1. SnF2 (space group P41212), started as P41212: HSE06@PBE calculated minimum direct band gap 4.892 eV
2. monoclinic PtSnHf₂S₈ (space group P2/m), -1.6% uniaxial strain along [100]: r²SCAN+rVV10 calculated minimum direct band gap 1.024 eV
3. ordered Hf₀.₇₅Zr₀.₂₅Se₂, atomically thin sheet, +1.5% biaxial strain in its plane: PBE0@PBE calculated minimum direct band gap 2.276 eV
4. In3ScAl2N6 (space group P31m), on the lattice of Ga3ScAl2N6: hybrid DFT (HSE06) calculated minimum direct band gap 3.101 eV